Calculated properties

We ran r2SCAN+rVV10 on the reaction SiH3CH3(g) → SiH2CH3* + H* (dissociative adsorption) at two neighbouring rebonded atoms at a step's foot (bare Si and bare Si) on clean Si(001)-(2×1) with rebonded SB steps (4.73 nm² cell) (remark: a structure isn't fully relaxed; the steps were kept buckled, though a level form with spins is lower in some methods) and found that its ZPE correction to the reaction energy, separated reactants → product is 0.05 eV.
When the etch step (*Ge)2(*SiH)GeH + H(g) → (*Ge)(*SiH)GeH2 + *Ge• (H• breaking the Ge-Ge back bond) on Si0.5Ge0.5(100)-(2×1), with one H on each dimer atom (1.22 nm² cell) is calculated with r2SCAN+rVV10 (remark: one random arrangement of the alloy), the ZPE correction to the reaction energy (separated reactants → product) is 0.19 eV.